DFT results

| Compound | System | Functional | Remark | Ir 4f7/2 binding energy (referenced to the Fermi level, calibrated to one measured line) [eV] | Ir 4f7/2 relative binding energy (substrate line set to zero) [eV] |
|---|---|---|---|---|---|
| bare (111)-oriented iridium surface | surface Ir atom (bonded to 9 Ir, and to Mo of the adsorbate; 0.1 Å above the adsorbate-free surface's top heavy atom) beside the adsorbed product of the step MoCl5 → MoCl4* + Cl*, coverage 0.98 × 10¹⁴ cm⁻² | PBEsol ΔSCF on r2SCAN+rVV10 geometries | its lab check passed, but had no case like this; the product may have lower forms | 60.85 | 0.04 |